First-principles data

crystal, space group, case, theory, remark, result
SrMgCu2Ge2, P-3m1, at the lattice parameters of SrMgZn2Ge2, DFT-r2SCAN, -, "DOS near EF (about ±0.2 eV) 0.471 states/eV per atom; direction-averaged ωp 4.630 eV; free-carrier plasma energy in the ab plane 4.942 eV; c-axis Drude plasma frequency 3.931 eV; ρ0λ averaged over transport directions 14.85 10⁻¹⁶ Ω m²; bulk resistivity × MFP, basal plane 13.43 10⁻¹⁶ Ω m²"
TaNi, P4/nmm, -, HISS, -, bulk modulus K 243 GPa
TiTaInC, P-6m2, -, DFT-HSE06, -, ΔHf -0.71 eV per atom
Nb5VCN5, P3m1, -, DFT-PBEsol, without LO-TO splitting, highest-frequency Γ mode without LO–TO splitting 695 cm^-1